DFT results

formula; case; method; vacuum work function [eV]; lab value
trigonal tellurium; (0001) surface plane, slab thickness = 9.9 Å; DFT (PBE); 4.50; Te (A8, P3121): work function 4.76 eV (photoelectric)